First-principles data

perovskite-type BaZrO3 with 2 Nb on the Zr sublattice and 1 vacancy on the Ba sublattice per 8 formula units, lowest-energy config. found, stress = 0, SG R-3m, pseudocubic a ≤ b ≤ c by PBEsol on r2SCAN+rVV10 geometries (remark: not checked against measurements) -> mean Z*aa(Nb) 7.53 e, mean niobium dynamical effective charge along the b axis 7.53 e, mean Nb Born charge Z* parallel to the c axis 7.53 e, mean Z*aa(O) -3.03 e, mean oxygen dynamical effective charge along the b axis -3.03 e, mean O Born charge Z* parallel to the c axis -3.03 e